Computed values

ZnO(101̄0) (wurtzite), fluorinated, 11.9 F per square nanometre, surface Zn atom (bonded to F and 2 O, and to Cl of the adsorbate; 1.0 Å below the adsorbate-free surface's top heavy atom) beside reacted SiCl4 (split into Cl3Si (on O) and Cl (on Zn)), coverage 0.75 × 10¹⁴ cm⁻² by PBEsol ΔSCF on r²SCAN+rVV10 geometries (remark: its lab check passed, but had no case like this; the surface is metastable, as it has a lower form; its calibration, in a metal, may not carry over; other products may be lower) → Zn 2p3/2 BE (vs. E_vac of the adsorbate-free surface, one-point calibration to experiment) 1028.30 eV